{"compound": "cubic gallium(III) arsenide (GaAs)", "space_group": "F-43m, No. 216", "system": "Fe_Ga substitutional defect at a 30° Shockley partial with As core, Burgers vector 1/6⟨112⟩, line along ⟨110⟩, glide plane (111), core structure: glide set, with its core atoms paired along the line, one defect per 16.0 Å of line", "method": "HSE06 on r2SCAN geometries", "remark": "the same calculation in r2SCAN missed its lab check in Si", "defect–dislocation binding energy for q = 0, positive for attraction [eV]": 0.34}
{"compound": "cubic copper (Cu)", "space_group": "Fm-3m, No. 225", "system": "substitutional W on the Cu site at the 1/2⟨110⟩ edge dislocation, Burgers vector b = 1/2⟨110⟩, ξ = ⟨112⟩, glide on (111), linear defect density of 1 per 8.7 Å", "method": "PBEsol", "remark": "the same calculation in r2SCAN missed its lab check", "binding energy to the dislocation (positive = attractive) [eV]": 0.18}
{"compound": "cubic carbon (C)", "space_group": "Fd-3m, No. 227", "system": "substitutional Sn on the C site at a perfect 60° dislocation, Burgers vector 1/2⟨110⟩, line along ⟨110⟩, glide plane (111), core structure: glide set, with a 5/7 ring and its core atoms paired along the line, one defect per 10.1 Å of line", "method": "HSE06 on r2SCAN geometries", "remark": "the same calculation in r2SCAN missed its lab check in Si", "defect–dislocation binding energy for q = 0, positive for attraction [eV]": 7.76}
{"compound": "Mo", "space_group": "Im-3m", "system": "Cr on Mo's site at the 1/2⟨111⟩ edge dislocation, Burgers vector 1/2⟨111⟩, line along ⟨112⟩, glide plane (110), one defect per 7.7 Å of line", "method": "RPBE on PBEsol geometries", "remark": "the same calculation in r2SCAN missed its lab check in other metals", "binding energy to the dislocation (positive = attractive) [eV]": 0.65}
{"compound": "cubic germanium (Ge)", "space_group": "Fd-3m, No. 227", "system": "gallium on the germanium site at the undissociated screw dislocation, Burgers vector 1/2⟨110⟩, line along ⟨110⟩, core structure: glide set, reconstructed with a double period, one defect per 16.1 Å of line", "method": "HSE06 on r2SCAN geometries", "remark": "the same calculation in r2SCAN missed its lab check in Si; an electronic state is unsure", "defect–dislocation binding energy at E_F = E_V + 0.17 eV, positive for attraction [eV]": 0.16, "defect–dislocation binding energy at E_F = E_V + 0.42 eV, positive for attraction [eV]": 0.16}
{"compound": "Co", "space_group": "P63/mmc", "system": "interstitial S at the basal ⟨a⟩ edge dislocation, Burgers vector 1/3⟨11-20⟩, line along ⟨1-100⟩, glide plane (0001), one defect per 8.7 Å of line", "method": "r2SCAN on RPBE geometries", "remark": "this method missed its lab check in other metals; relaxed with another moment than this method's; this method wrongly puts fcc cobalt below hcp", "binding energy to the dislocation (positive = attractive) [eV]": 1.26}
{"compound": "cubic iridium (Ir)", "space_group": "Fm-3m, No. 225", "system": "substitutional Nb on the Ir site at the 1/2⟨110⟩ edge dislocation, Burgers vector b = 1/2⟨110⟩, ξ = ⟨112⟩, glide on (111), linear defect density of 1 per 9.4 Å", "method": "r2SCAN on PBEsol geometries", "remark": "this method missed its lab check in other metals", "binding energy to the dislocation (positive = attractive) [eV]": 0.73}
{"compound": "cubic tungsten (W)", "space_group": "Im-3m, No. 229", "system": "substitutional Sb (W site) at the 1/2⟨111⟩ dislocation of screw character, 1/2⟨111⟩ dislocation, line along ⟨111⟩, one defect every 8.2 Å along the dislocation", "method": "PBEsol", "remark": "the same calculation in r2SCAN missed its lab check", "binding energy to the dislocation (positive = attractive) [eV]": 0.95}